Calculated properties

Task: estimate the DFT (r2SCAN) result for an O atom (neighbours Ga at 1.79 Å (which has 4 O), Ga at 1.80 Å (4 O); 2.88 Å from the defect) at an O vacancy holding one H (charge -1; as H on metal; the missing O was bonded to 1 In, 1 Ga and 1 Zn; nearest metals Zn at 2.0 Å, In at 2.1 Å, Ga at 2.2 Å, Ga at 2.6 Å and Ga at 2.9 Å) in glassy InGaZnO₄ (remark: such values missed their lab check; a learned potential made the glass; it may ionize in a larger cell; metals trap two of the electrons, and in HSE06 such forms are almost never as stable as charge +1).
Answer: quadrupole coupling C_Q of ¹⁷O -5.47 MHz and field-gradient asymmetry η 0.89